Computed values

crystal, symmetry, theory, remark, mean electron mass [electron masses]
VSn2O6, C2/m, LDA+U, doubtful, 3.01